DFT results

## 2H-molybdenum(IV) selenide, bromine incorporated on the selenium sublattice (Br_Se)
HSE results
remark: this method missed its lab check on levels
zero phonon line (hole capture at charge 0): 0.93 eV
relaxation energy (hole capture at charge 0): 0.14 eV
mean phonon energy (hole capture at charge 0): 27 meV
lower bound on the Huang Rhys factor (hole capture at charge 0): 5.4
classical barrier to nonradiative capture (hole capture at charge 0): 1.06 eV
emission peak if radiative (hole capture at charge 0): 0.78 eV

## hafnium(IV) silicate (HfSiO₄) (No. 141), phosphorus incorporated on the oxygen sublattice (P_O)
HSE results
remark: not checked against measurements
zero phonon line (hole capture at charge -1): 4.05 eV
relaxation energy (hole capture at charge -1): 0.99 eV
mean phonon energy (hole capture at charge -1): 71 meV
lower bound on the Huang Rhys factor (hole capture at charge -1): 13.8
classical barrier to nonradiative capture (hole capture at charge -1): 2.39 eV
emission peak if radiative (hole capture at charge -1): 3.07 eV

## ferroelectric orthorhombic hafnium(IV) oxide, iridium incorporated on the hafnium sublattice (Ir_Hf)
HSE results
zero phonon line (electron capture at charge 0): 3.41 eV
relaxation energy (electron capture at charge 0): 1.01 eV
mean phonon energy (electron capture at charge 0): 71 meV
lower bound on the Huang Rhys factor (electron capture at charge 0): 14.1
classical barrier to nonradiative capture (electron capture at charge 0): 1.42 eV
emission peak if radiative (electron capture at charge 0): 2.40 eV

## ordered In₀.₇₅Al₀.₂₅As (No. 215), cobalt in an interstitial position (Coᵢ), an ordered alloy
r²SCAN+rVV10 with HSE06 band edges results
remark: a lower state may be missing; a charge may not be stable
zero phonon line (electron capture at charge +2): 0.84 eV

## 3R-moly disulfide (No. 160), indium incorporated on the molybdenum sublattice (In_Mo)
r²SCAN+rVV10 with HSE06 band edges results
remark: this method missed its lab check on levels
zero phonon line (electron capture at charge 0): 0.95 eV
relaxation energy (electron capture at charge 0): 0.05 eV
emission width at 300 K (electron capture at charge 0): 0.12 eV

## AlSb (F-43m), interstitial W
DD-RSH-CAM results
remark: a lower state may be missing; a less sure level; this method missed its lab check on levels
zero phonon line (electron capture at charge +1): 1.17 eV
relaxation energy (electron capture at charge +1): 0.14 eV
mean phonon energy (electron capture at charge +1): 31 meV
lower bound on the Huang Rhys factor (electron capture at charge +1): 4.5
classical barrier to nonradiative capture (electron capture at charge +1): 1.90 eV
emission peak if radiative (electron capture at charge +1): 1.03 eV

## GeAsSe (No. 52), chlorine incorporated on the selenium sublattice (Cl_Se)
HSE results
remark: a charge may not be stable; this method missed its lab check on levels
zero phonon line (hole capture at charge 0): 1.56 eV
relaxation energy (hole capture at charge 0): 0.62 eV
mean phonon energy (hole capture at charge 0): 15 meV
lower bound on the Huang Rhys factor (hole capture at charge 0): 40.1
classical barrier to nonradiative capture (hole capture at charge 0): 0.35 eV
emission peak if radiative (hole capture at charge 0): 0.94 eV

## cubic SrTiO3 (Pm-3m), C on O's site
r²SCAN with HSE06 band edges results
zero phonon line (hole capture at charge -2): 2.45 eV
relaxation energy (hole capture at charge -2): 0.89 eV
mean phonon energy (hole capture at charge -2): 67 meV
lower bound on the Huang Rhys factor (hole capture at charge -2): 13.3
classical barrier to nonradiative capture (hole capture at charge -2): 0.68 eV
emission width at 300 K (hole capture at charge -2): 0.62 eV

## GaAl7N8 (Cm), Bi on Ga's site, an ordered alloy
HSE results
zero phonon line (hole capture at charge 0): 2.62 eV
relaxation energy (hole capture at charge 0): 0.73 eV
mean phonon energy (hole capture at charge 0): 68 meV
lower bound on the Huang Rhys factor (hole capture at charge 0): 10.9
classical barrier to nonradiative capture (hole capture at charge 0): 1.22 eV
emission peak if radiative (hole capture at charge 0): 1.89 eV

## aluminium arsenide (AlAs), sodium incorporated on the aluminum sublattice (Na_Al)
r²SCAN with HSE06 band edges + a polaron self-interaction correction results
zero phonon line (electron capture at charge -1): 0.84 eV
relaxation energy (electron capture at charge -1): 0.34 eV
mean phonon energy (electron capture at charge -1): 34 meV
lower bound on the Huang Rhys factor (electron capture at charge -1): 10.1
classical barrier to nonradiative capture (electron capture at charge -1): 0.18 eV
emission width at 300 K (electron capture at charge -1): 0.33 eV

## rutile titanium(IV) oxide (No. 136), ruthenium incorporated on the titanium sublattice (Ru_Ti)
DD-RSH-CAM results
zero phonon line (electron capture at charge +1): 2.22 eV
relaxation energy (electron capture at charge +1): 0.92 eV
mean phonon energy (electron capture at charge +1): 81 meV
lower bound on the Huang Rhys factor (electron capture at charge +1): 11.3
classical barrier to nonradiative capture (electron capture at charge +1): 0.47 eV
emission peak if radiative (electron capture at charge +1): 1.31 eV

## tetragonal lead(II) titanate (No. 99), cobalt incorporated on the lead sublattice (Co_Pb)
HSE results
remark: this method missed its lab check on levels
zero phonon line (electron capture at charge +1): 2.22 eV
relaxation energy (electron capture at charge +1): 1.57 eV
mean phonon energy (electron capture at charge +1): 73 meV
lower bound on the Huang Rhys factor (electron capture at charge +1): 21.4
classical barrier to nonradiative capture (electron capture at charge +1): 0.07 eV